Simulation summary

At the r2SCAN meta-GGA level, Fe on Ga's site at the As core of the Frank partial of vacancy type in GaAs (space group F-43m) (Burgers vector 1/3⟨111⟩, line along ⟨110⟩, fault plane (111), lowest core structure found, one defect per 16.0 Å of line) (remark: not checked against measurements; includes the potential of a charged line, which depends on the cell) shows a Fermi level above the bulk VBM at which the defect at the core changes between charge states +1 and 0 of 0.26 eV and a Fermi level above the bulk VBM at which the defect at the core changes between charge states 0 and -1 of 0.54 eV.

According to HSE06 on r2SCAN geometries, Mg on Si's site at the Si core of the basal 90° Shockley partial in SiC (space group P63mc) (4H polytype, Burgers vector 1/3⟨1-100⟩, line along ⟨11-20⟩, glide plane (0001), core structure: glide set, with the double-period reconstruction, one defect per 12.3 Å of line) (remark: not checked against measurements) has an ε(0/-1) − E_VBM in the bulk of 0.68 eV and an ε(-1/-2) − E_VBM in the bulk of 1.15 eV.

According to HSE06 on r2SCAN geometries, O_Sb substitutional defect at a 90° Shockley partial with Al core in AlSb (aluminum antimonide) (space group F-43m) (Burgers vector 1/6⟨112⟩, line along ⟨110⟩, glide plane (111), core structure: glide set, with the double-period reconstruction, one defect per 17.5 Å of line) (remark: not checked against measurements; includes the potential of a charged line, which depends on the cell) has a Fermi level above the bulk VBM at which the defect at the core changes between charge states +1 and -1 of 0.93 eV.